When gaseous CFCl2I (name: dichlorofluoroiodomethane) is calculated with ωB97X-D3(BJ), the bond angle ∠(F–C–I) is 108 deg.